Calculated properties

Nb15In (#221), neutral V_Nb center (site 2 of 4), 32-atom supercell, Nb-rich conditions by PBEsol → energy of formation 2.7 eV
Ti4Pd3Pt (#42) by mBEEF (remark: doubtful: it includes the strain energy of another functional's geometry) → ΔH_f -0.8 eV per atom
tantalum disilicide (#151), Zn_Si center, substitution level 1/18 by HSE06 → electronic density of states near the Fermi level (within about 0.4 eV) 0.228 states/eV per atom
Ca3Mg4Y2, slab model of the (0001) surface, approximately 10 Å thick, indexed in the ordered unit cell, with Sr on the outermost Ca sites by PBEsol → electronic density of states near the Fermi level (within about 0.2 eV) 1.046 states/eV per atom
BaCaScTaO6 (#216) by MACE-MPA-0 (machine-learned potential) → highest Γ-point phonon frequency of the simulation cell 820.8 cm⁻¹
SnGeBi2Se5 (#8), (0 1 0) face, d_slab = 8.7 Å by optB86b-vdW → electron affinity 4.5 eV
VMnFeGa (F-43m) by PBEsol → ΔH_f -0.3 eV per atom
Rh6Zn5B (#71), (0 0 1) face, d_slab = 18.4 Å by AM05 (remark: doubtful) → electron work function 4.3 eV